{"formula": "magnesium sesquicarbide", "sg": "Pnnm", "xc": "TPSS", "E_f [eV atom⁻¹]": -0.01, "expt.": "formation enthalpy 79.5 kJ/mol (298 K)"}